Computed values

Crystal	Method	Remark	Result
PdSb2 (100) (Pa-3)/BAsO4 (100) (I-4)	r2SCAN+rVV10	this method failed a lab check: work of separation	work of separation 0.26 J/m²
Tl(0001) on LaGaO3(100) (orthorhombic perovskite structure)	r2SCAN+rVV10	this method failed a lab check: a work of adhesion's change between two substrates	work of separation 0.56 J/m²; work of adhesion (at most twice the metal's surface energy) 0.56 J/m²; contact angle 79 degrees
Bi2GeTe4 (0001) (R-3m)/Bi2O2Se (103) (I4/mmm)	r2SCAN+rVV10	-	work of separation 0.37 J/m²; shortest distance across 3.27 Å; interface dipole -0.01 eV
Ag (111)/PtCoO2 (01−12) (delafossite type) interface	r2SCAN+rVV10	-	work of separation 1.67 J/m²; work of adhesion (at most twice the metal's surface energy) 1.67 J/m²; contact angle 70 degrees; spacing 2.03 Å
Ge (110) (Fd-3m)/ZnSe (110) (F-43m)	r2SCAN+rVV10	-	work of separation 1.53 J/m²; shortest distance across 2.39 Å; interface dipole 0.09 eV
Au (111)/HfO2 (210) (polar orthorhombic hafnia structure) interface	r2SCAN+rVV10	this method failed a lab check: a work of adhesion's change between two substrates	work of separation 0.95 J/m²; work of adhesion (at most twice the metal's surface energy) 0.95 J/m²; contact angle 103 degrees
Pmmn Cu3Al(001) on P-3m1 SrZn2P2(10-11)	r2SCAN+rVV10	this method failed a lab check: work of separation	work of separation 1.19 J/m²
P63/mmc WS2(0001) on R-3m Ba2PCl(0001)	r2SCAN+rVV10	-	work of separation 0.18 J/m²; shortest distance across 3.09 Å; interface dipole 0.31 eV
Sn (110) (I41/amd)/MnTe (10-12) (P63/mmc)	r2SCAN+rVV10	this method failed a lab check: work of separation	work of separation 0.75 J/m²
Ag (111)/PtSi (111) (MnP type) interface	r2SCAN+rVV10	-	work of separation 2.22 J/m²; work of adhesion (at most twice the metal's surface energy) 2.22 J/m²; contact angle 38 degrees; spacing 1.90 Å
NbN (100) (Fm-3m)/Te (10-10) (P3121)	r2SCAN+rVV10	this method failed a lab check: work of separation	work of separation 1.52 J/m²
CaMg2Sb2 (0001) (P-3m1)/CdSiAs2 (110) (I-42d)	r2SCAN+rVV10	-	work of separation 0.68 J/m²; shortest distance across 2.52 Å; interface dipole -0.97 eV